Relaxed structures from a DFT study of As on Ga's site in GaP (F-43m)

They can include metastable forms and reference structures, such as a clean host or a free molecule. Learned potentials proposed many of the starting structures, and made any amorphous part.

A periodic cell (AsGa255P256, charge +2), relaxed in r2SCAN:
512
Lattice="0 0 -21.8077 0 -21.8077 0 -21.8077 0 0" pbc="T T T"
Ga -19.055 -19.055 -21.755
Ga -16.356 -16.356 -21.801
Ga -5.452 -5.451 -21.801
Ga -2.753 -2.752 -21.753
P -17.697 -20.442 -20.442
P -12.265 -20.444 -20.444
P -6.823 -20.444 -20.444
P -1.364 -20.446 -20.444
P -20.442 -17.697 -20.442
P -14.988 -17.716 -20.445
P -9.542 -17.718 -20.444
P -4.079 -17.729 -20.44
P -17.717 -14.988 -20.445
P -12.266 -14.992 -20.445
P -6.81 -14.998 -20.445
P -1.364 -14.985 -20.444
P -20.445 -12.265 -20.444
P -14.992 -12.266 -20.445
P -9.54 -12.268 -20.446
P -4.091 -12.266 -20.444
P -17.718 -9.542 -20.444
P -12.269 -9.539 -20.446
P -6.816 -9.542 -20.445
P -1.364 -9.543 -20.444
P -20.444 -6.822 -20.444
P -14.998 -6.81 -20.445
P -9.542 -6.816 -20.445
P -4.092 -6.82 -20.445
P -17.729 -4.079 -20.44
P -12.266 -4.09 -20.444
P -6.82 -4.091 -20.445
P -1.367 -4.111 -20.441
P -20.446 -1.363 -20.444
P -14.986 -1.364 -20.444
P -9.544 -1.364 -20.444
P -4.112 -1.366 -20.441
Ga -19.056 -21.754 -19.056
Ga -21.754 -19.056 -19.056
Ga -16.336 -19.066 -19.067
Ga -10.904 -19.08 -19.08
Ga -5.461 -19.084 -19.084
Ga -13.625 -16.35 -19.078
Ga -8.179 -16.355 -19.082
Ga -19.067 -16.336 -19.067
Ga -2.724 -16.347 -19.084
Ga -16.351 -13.625 -19.078
Ga -10.903 -13.628 -19.081
Ga -5.453 -13.629 -19.082
Ga 0.002 -13.622 -19.079
Ga -19.08 -10.903 -19.08
Ga -13.629 -10.903 -19.081
Ga -8.18 -10.905 -19.081
Ga -2.728 -10.905 -19.08
Ga -16.356 -8.178 -19.082
Ga -10.905 -8.179 -19.081
Ga -5.458 -8.183 -19.078
Ga -0.002 -8.186 -19.079
Ga -19.084 -5.461 -19.084
Ga -13.63 -5.452 -19.082
Ga -8.183 -5.457 -19.078
Ga -2.742 -5.472 -19.066
Ga -0.055 -2.752 -19.055
Ga -16.348 -2.724 -19.084
Ga -10.905 -2.728 -19.08
Ga -5.473 -2.742 -19.066
Ga -2.753 -0.054 -19.055
Ga -13.622 0.002 -19.079
Ga -8.186 -0.002 -19.079
P -20.442 -20.442 -17.697
P -14.988 -20.445 -17.717
P -9.542 -20.444 -17.718
P -4.079 -20.44 -17.729
P -17.714 -17.714 -17.714
P -12.266 -17.718 -17.718
P -6.813 -17.72 -17.72
P -1.368 -17.729 -17.729
P -20.445 -14.988 -17.717
P -14.991 -14.991 -17.718
P -9.54 -14.993 -17.719
P -4.088 -14.995 -17.72
P -17.718 -12.266 -17.718
P -12.266 -12.266 -17.719
P -6.815 -12.268 -17.719
P -1.364 -12.266 -17.718
P -20.445 -9.542 -17.718
P -14.994 -9.539 -17.719
P -9.542 -9.542 -17.719
P -4.09 -9.542 -17.718
P -17.72 -6.813 -17.72
P -12.269 -6.814 -17.719
P -6.818 -6.817 -17.717
P -1.363 -6.82 -17.716
P -20.44 -4.079 -17.729
P -14.995 -4.088 -17.72
P -9.542 -4.09 -17.718
P -4.094 -4.094 -17.714
P -17.729 -1.367 -17.729
P -12.266 -1.363 -17.718
P -6.82 -1.363 -17.716
P -1.367 -1.366 -17.696
Ga -16.357 -21.801 -16.357
Ga -13.625 -19.078 -16.351
Ga -8.179 -19.082 -16.355
Ga -21.801 -16.357 -16.357
Ga -10.903 -16.354 -16.355
Ga -5.453 -16.355 -16.355
Ga -19.079 -13.625 -16.351
Ga -13.627 -13.627 -16.353
Ga -8.179 -13.63 -16.355
Ga -2.726 -13.629 -16.355
Ga -16.355 -10.902 -16.355
Ga -10.904 -10.904 -16.354
Ga -5.454 -10.905 -16.354
Ga 0 -10.904 -16.353
Ga -19.083 -8.179 -16.355
Ga -13.63 -8.178 -16.355
Ga -8.181 -8.181 -16.353
Ga -2.73 -8.183 -16.35
Ga -16.356 -5.452 -16.355
Ga -10.906 -5.453 -16.354
Ga -0.007 -5.451 -16.356
Ga -13.63 -2.726 -16.355
Ga -8.183 -2.73 -16.35
Ga -10.904 0 -16.353
Ga -5.452 -0.007 -16.356
Ga -19.067 -19.066 -16.336
Ga -2.724 -19.084 -16.347
Ga -16.349 -16.348 -16.349
Ga -5.46 -5.46 -16.348
Ga -19.084 -2.724 -16.347
Ga -2.742 -2.742 -16.335
Ga 0 0 -16.331
P -17.717 -20.445 -14.988
P -12.266 -20.445 -14.992
P -6.81 -20.444 -14.998
P -1.364 -20.444 -14.985
P -20.446 -17.716 -14.988
P -14.991 -17.718 -14.991
P -9.54 -17.719 -14.993
P -4.088 -17.72 -14.995
P -17.718 -14.991 -14.991
P -12.266 -14.992 -14.993
P -6.814 -14.994 -14.994
P -1.363 -14.998 -14.998
P -20.445 -12.266 -14.992
P -14.993 -12.266 -14.993
P -9.541 -12.267 -14.993
P -4.089 -12.268 -14.993
P -17.72 -9.539 -14.993
P -12.268 -9.541 -14.993
P -6.816 -9.542 -14.992
P -1.363 -9.542 -14.992
P -20.445 -6.81 -14.998
P -14.994 -6.814 -14.994
P -9.543 -6.815 -14.992
P -4.091 -6.817 -14.99
P -17.72 -4.088 -14.995
P -12.269 -4.088 -14.993
P -6.818 -4.09 -14.99
P -1.363 -4.091 -14.988
P -20.444 -1.364 -14.985
P -14.998 -1.363 -14.998
P -9.542 -1.363 -14.992
P -4.092 -1.363 -14.988
Ga -16.351 -19.078 -13.625
Ga -10.903 -19.081 -13.629
Ga -5.453 -19.082 -13.629
Ga 0.002 -19.079 -13.622
Ga -19.079 -16.35 -13.625
Ga -13.627 -16.353 -13.627
Ga -8.179 -16.355 -13.63
Ga -2.726 -16.355 -13.629
Ga -16.354 -13.627 -13.627
Ga -10.904 -13.629 -13.629
Ga -5.453 -13.63 -13.63
Ga 0.001 -13.631 -13.631
Ga -19.081 -10.903 -13.629
Ga -13.629 -10.903 -13.629
Ga -8.179 -10.905 -13.629
Ga -2.727 -10.905 -13.628
Ga -16.356 -8.178 -13.63
Ga -10.905 -8.179 -13.629
Ga -5.455 -8.181 -13.627
Ga -0.002 -8.176 -13.631
Ga -19.083 -5.452 -13.629
Ga -13.63 -5.453 -13.63
Ga -8.181 -5.455 -13.627
Ga -2.73 -5.457 -13.625
Ga -16.356 -2.726 -13.629
Ga -10.905 -2.727 -13.628
Ga -5.458 -2.73 -13.625
Ga -0.002 -2.729 -13.622
Ga -19.079 0.002 -13.622
Ga -13.632 0.001 -13.631
Ga -8.177 -0.001 -13.631
Ga -2.729 -0.002 -13.622
P -20.445 -20.444 -12.264
P -14.992 -20.445 -12.266
P -9.54 -20.445 -12.269
P -4.09 -20.444 -12.266
P -17.719 -17.718 -12.266
P -12.266 -17.719 -12.266
P -6.815 -17.719 -12.268
P -1.364 -17.718 -12.266
P -20.445 -14.992 -12.266
P -14.993 -14.992 -12.266
P -9.541 -14.993 -12.267
P -4.089 -14.993 -12.268
P -17.719 -12.266 -12.266
P -12.267 -12.267 -12.267
P -6.815 -12.267 -12.267
P -1.363 -12.268 -12.268
P -20.445 -9.539 -12.269
P -14.993 -9.54 -12.267
P -9.541 -9.541 -12.267
P -4.089 -9.542 -12.266
P -17.72 -6.814 -12.268
P -12.268 -6.815 -12.267
P -6.816 -6.815 -12.265
P -1.363 -6.816 -12.266
P -20.445 -4.09 -12.266
P -14.994 -4.088 -12.268
P -9.542 -4.089 -12.266
P -4.09 -4.09 -12.266
P -17.718 -1.363 -12.266
P -12.269 -1.362 -12.268
P -6.816 -1.363 -12.266
P -1.364 -1.364 -12.264
Ga -19.08 -19.08 -10.903
Ga -13.629 -19.081 -10.903
Ga -8.179 -19.081 -10.905
Ga -2.728 -19.08 -10.904
Ga -16.355 -16.354 -10.903
Ga -10.904 -16.355 -10.904
Ga -5.453 -16.354 -10.905
Ga 0 -16.353 -10.904
Ga -19.081 -13.628 -10.903
Ga -13.629 -13.629 -10.903
Ga -8.179 -13.629 -10.904
Ga -2.727 -13.628 -10.905
Ga -16.355 -10.904 -10.904
Ga -10.904 -10.904 -10.904
Ga -5.454 -10.904 -10.904
Ga 0 -10.904 -10.904
Ga -19.081 -8.179 -10.905
Ga -13.629 -8.179 -10.904
Ga -8.179 -8.179 -10.903
Ga -2.727 -8.179 -10.903
Ga -16.355 -5.453 -10.905
Ga -10.904 -5.453 -10.904
Ga -5.454 -5.453 -10.902
Ga 0 -5.454 -10.904
Ga -19.08 -2.728 -10.904
Ga -13.629 -2.727 -10.905
Ga -8.18 -2.727 -10.903
Ga -2.728 -2.728 -10.903
Ga -16.353 0 -10.904
Ga -10.904 0 -10.904
Ga -5.455 0 -10.904
Ga 0 0 -10.904
P -17.718 -20.444 -9.542
P -12.268 -20.445 -9.54
P -6.816 -20.445 -9.542
P -1.364 -20.444 -9.543
P -20.445 -17.718 -9.542
P -14.994 -17.719 -9.54
P -9.542 -17.719 -9.542
P -4.09 -17.718 -9.542
P -17.719 -14.993 -9.54
P -12.267 -14.993 -9.541
P -6.815 -14.992 -9.542
P -1.363 -14.992 -9.542
P -20.445 -12.268 -9.54
P -14.993 -12.267 -9.541
P -9.541 -12.267 -9.541
P -4.089 -12.266 -9.542
P -17.719 -9.541 -9.542
P -12.267 -9.541 -9.541
P -6.815 -9.541 -9.541
P -1.363 -9.539 -9.539
P -20.445 -6.816 -9.542
P -14.993 -6.815 -9.542
P -9.541 -6.815 -9.541
P -4.089 -6.814 -9.539
P -17.718 -4.089 -9.542
P -12.266 -4.089 -9.542
P -6.815 -4.088 -9.539
P -1.364 -4.09 -9.542
P -20.445 -1.363 -9.543
P -14.992 -1.363 -9.542
P -9.54 -1.362 -9.539
P -4.091 -1.363 -9.542
Ga -16.356 -19.082 -8.179
Ga -10.905 -19.081 -8.179
Ga -5.457 -19.078 -8.183
Ga -0.002 -19.079 -8.186
Ga -19.082 -16.355 -8.179
Ga -13.63 -16.355 -8.178
Ga -8.181 -16.353 -8.181
Ga -2.73 -16.35 -8.183
Ga -16.355 -13.629 -8.178
Ga -10.905 -13.629 -8.179
Ga -5.455 -13.627 -8.181
Ga -0.001 -13.631 -8.177
Ga -19.081 -10.905 -8.179
Ga -13.629 -10.904 -8.179
Ga -8.179 -10.903 -8.179
Ga -2.727 -10.903 -8.179
Ga -16.354 -8.18 -8.181
Ga -10.904 -8.179 -8.179
Ga -5.453 -8.178 -8.178
Ga 0.001 -8.176 -8.177
Ga -19.079 -5.457 -8.183
Ga -13.627 -5.454 -8.181
Ga -8.179 -5.453 -8.178
Ga -2.726 -5.452 -8.178
Ga -16.351 -2.729 -8.183
Ga -10.903 -2.727 -8.179
Ga -5.453 -2.726 -8.178
Ga 0.002 -2.729 -8.186
Ga -19.079 -0.002 -8.186
Ga -13.631 -0.001 -8.177
Ga -8.177 0.001 -8.176
Ga -2.729 0.002 -8.186
P -20.444 -20.443 -6.823
P -14.998 -20.444 -6.81
P -9.542 -20.445 -6.816
P -4.091 -20.445 -6.82
P -17.72 -17.719 -6.814
P -12.268 -17.719 -6.815
P -6.817 -17.718 -6.817
P -1.363 -17.716 -6.82
P -20.445 -14.998 -6.81
P -14.994 -14.993 -6.814
P -9.542 -14.992 -6.815
P -4.09 -14.991 -6.817
P -17.719 -12.268 -6.815
P -12.267 -12.267 -6.815
P -6.815 -12.266 -6.815
P -1.363 -12.266 -6.816
P -20.445 -9.541 -6.816
P -14.993 -9.542 -6.815
P -9.541 -9.54 -6.815
P -4.089 -9.539 -6.814
P -17.718 -6.817 -6.817
P -12.266 -6.815 -6.815
P -6.814 -6.814 -6.814
P -1.363 -6.81 -6.81
P -20.445 -4.091 -6.82
P -14.991 -4.09 -6.817
P -9.54 -4.088 -6.814
P -4.088 -4.088 -6.813
P -17.717 -1.362 -6.82
P -12.266 -1.363 -6.816
P -6.81 -1.363 -6.81
P -1.364 -1.364 -6.822
Ga -5.451 -21.801 -5.451
Ga -19.084 -19.083 -5.462
Ga -13.629 -19.082 -5.453
Ga -8.183 -19.078 -5.457
Ga -2.741 -19.066 -5.472
Ga -16.355 -16.355 -5.453
Ga -10.905 -16.354 -5.453
Ga -0.007 -16.356 -5.452
Ga -5.46 -16.348 -5.459
Ga -19.082 -13.629 -5.453
Ga -13.63 -13.629 -5.453
Ga -8.181 -13.627 -5.454
Ga -2.73 -13.625 -5.457
Ga -16.355 -10.905 -5.453
Ga -10.904 -10.904 -5.453
Ga -5.453 -10.902 -5.453
Ga 0 -10.904 -5.455
Ga -19.079 -8.182 -5.457
Ga -13.627 -8.18 -5.454
Ga -8.179 -8.178 -5.452
Ga -2.726 -8.178 -5.452
Ga -21.801 -5.451 -5.451
Ga -16.349 -5.459 -5.459
Ga -10.903 -5.453 -5.453
Ga -5.453 -5.452 -5.452
Ga -19.067 -2.741 -5.472
Ga -13.625 -2.729 -5.457
Ga -8.179 -2.726 -5.452
Ga -2.724 -2.724 -5.46
Ga -16.356 -0.007 -5.452
Ga -10.904 0 -5.455
Ga 0 0 -5.478
P -17.728 -20.439 -4.08
P -12.266 -20.444 -4.09
P -6.82 -20.445 -4.091
P -1.366 -20.442 -4.111
P -20.44 -17.728 -4.08
P -14.995 -17.719 -4.088
P -9.542 -17.718 -4.089
P -4.094 -17.714 -4.094
P -17.72 -14.994 -4.088
P -12.268 -14.993 -4.089
P -6.817 -14.991 -4.09
P -1.363 -14.988 -4.091
P -20.445 -12.265 -4.09
P -14.994 -12.268 -4.089
P -9.542 -12.266 -4.089
P -4.09 -12.266 -4.09
P -17.719 -9.541 -4.089
P -12.266 -9.541 -4.089
P -6.815 -9.539 -4.089
P -1.364 -9.542 -4.09
P -20.446 -6.82 -4.091
P -14.991 -6.817 -4.09
P -9.54 -6.814 -4.089
P -4.088 -6.813 -4.088
P -17.714 -4.093 -4.094
P -12.266 -4.089 -4.09
P -6.813 -4.088 -4.088
P -1.368 -4.079 -4.079
P -20.442 -1.365 -4.111
P -14.988 -1.362 -4.091
P -9.542 -1.363 -4.09
P -4.079 -1.367 -4.079
Ga -2.752 -21.754 -2.752
Ga -0.053 -19.055 -2.753
Ga -21.754 -2.751 -2.752
Ga -19.055 -0.053 -2.753
Ga -16.347 -19.083 -2.724
Ga -10.905 -19.08 -2.728
Ga -5.472 -19.066 -2.741
Ga -13.629 -16.355 -2.726
Ga -8.183 -16.35 -2.729
Ga -19.084 -16.346 -2.724
Ga -2.741 -16.336 -2.741
Ga -16.356 -13.629 -2.726
Ga -10.905 -13.628 -2.727
Ga -5.457 -13.625 -2.729
Ga -0.002 -13.622 -2.729
Ga -19.08 -10.904 -2.728
Ga -13.629 -10.905 -2.727
Ga -8.179 -10.903 -2.727
Ga -2.728 -10.903 -2.728
Ga -16.351 -8.182 -2.729
Ga -10.903 -8.179 -2.727
Ga -5.453 -8.179 -2.726
Ga 0.002 -8.186 -2.729
Ga -19.067 -5.472 -2.741
Ga -13.625 -5.457 -2.729
Ga -8.179 -5.452 -2.726
Ga -2.724 -5.461 -2.724
Ga -16.336 -2.741 -2.741
Ga -10.904 -2.728 -2.728
Ga -5.461 -2.724 -2.724
Ga -13.622 -0.002 -2.729
Ga -8.186 0.002 -2.729
P -20.443 -20.443 -1.365
P -14.985 -20.443 -1.364
P -9.544 -20.444 -1.363
P -4.111 -20.442 -1.366
P -17.728 -17.728 -1.369
P -12.266 -17.717 -1.363
P -6.82 -17.716 -1.363
P -1.366 -17.697 -1.366
P -20.444 -14.985 -1.364
P -14.998 -14.998 -1.363
P -9.542 -14.992 -1.363
P -4.091 -14.988 -1.363
P -17.718 -12.265 -1.363
P -12.268 -12.268 -1.363
P -6.816 -12.266 -1.363
P -1.364 -12.265 -1.364
P -20.445 -9.543 -1.363
P -14.992 -9.541 -1.363
P -9.54 -9.539 -1.363
P -4.09 -9.542 -1.364
P -17.717 -6.82 -1.363
P -12.266 -6.816 -1.363
P -6.81 -6.81 -1.363
P -1.365 -6.822 -1.364
P -20.442 -4.111 -1.366
P -14.988 -4.091 -1.363
P -9.542 -4.09 -1.363
P -4.079 -4.079 -1.368
P -17.697 -1.365 -1.366
P -12.265 -1.364 -1.364
P -6.823 -1.364 -1.364
P -1.364 -1.363 -1.362
Ga -2.752 -19.056 -0.054
Ga -19.056 -2.751 -0.054
Ga -13.622 -19.079 0.002
Ga -8.186 -19.079 -0.002
Ga -10.904 -16.353 0
Ga -5.451 -16.356 -0.007
Ga 0 -16.33 0
Ga -19.079 -13.622 0.002
Ga -13.631 -13.631 0.001
Ga -8.177 -13.631 -0.001
Ga -2.729 -13.622 -0.002
Ga -16.353 -10.904 0
Ga -10.904 -10.904 0
Ga -5.455 -10.904 0
Ga 0 -10.904 0
Ga -19.079 -8.186 -0.002
Ga -13.632 -8.176 -0.001
Ga -8.177 -8.177 0.001
Ga -2.729 -8.186 0.002
Ga -16.357 -5.451 -0.007
Ga -10.904 -5.454 0
Ga 0 -5.477 0
Ga -13.622 -2.729 -0.002
Ga -8.186 -2.729 0.002
Ga -16.331 0 0
Ga -10.904 0 0
Ga -5.478 0 0
As 0 0.001 -0.001
